First-principles data

r2SCAN+U gives Li2V3SbO8 in R-3m an electron band mass of 45.00 m_e.

r2SCAN meta-GGA predicts that Pr2Ti2O7 in P21 has an electron band mass of 2.30 m_e.